Computed values

Task: estimate the r²SCAN result for CrFe3 (space group No. 223).
Answer: wavelength of the dip in reflectivity 450 nm and reflectance at the local minimum of the reflection spectrum 53 %

Q: What does r2SCAN+rVV10 give for C4H16As2N2O8 (space group No. 14)?
A: The number of electrons in occupied 4p states per As atom is 1.2, the occupied As 4p band center relative to the valence band maximum is -4.29 eV, the number of electrons in occupied 2p states per O atom is 5.0, the occupied O 2p band center relative to the valence band maximum is -2.12 eV, the number of electrons in occupied 2p states per N atom is 3.7 and the occupied N 2p band center relative to the valence band maximum is -6.18 eV.

Q: What does r²SCAN give for NaCl-type thulium monophosphide?
A: The Re(ε) at 633 nm is 7.8 and the imaginary relative permittivity (2nk) at 633 nm is 11.

Task: estimate the r2SCAN+U result for Li2MnCr2Ti2(PO4)6 (space group No. 2).
Answer: number of electrons in occupied 3p states per P atom 1.0, occupied P 3p band center relative to the valence band maximum -5.84 eV, number of electrons in occupied 2p states per O atom 5.0 and occupied O 2p band center relative to the valence band maximum -3.59 eV

Q: What does r²SCAN give for LaSnF7 (space group No. 14)?
A: The compression modulus is 39 GPa.

Task: estimate the r2SCAN shifted to the HSE06 gap result for BaSc4Si5O17 (space group P21/m).
Answer: n (E ∥ b, λ = 589 nm) 1.75, n (λ = 589 nm, E at 9° to c) 1.77 and principal refractive index at 589 nm (axis close to the bc-plane normal) 1.78

Q: What does r²SCAN give for Mg5Ir (space group C2/m)?
A: The density of states at the Fermi energy is 0.30 per eV per atom.

Task: estimate the r2SCAN+rVV10 result for TlAgBaI4 (space group No. 11).
Answer: average Bader charge of Tl 0.64 e, average Bader charge of Ag 0.26 e, average Bader charge of Ba 1.51 e and average Bader charge of I -0.60 e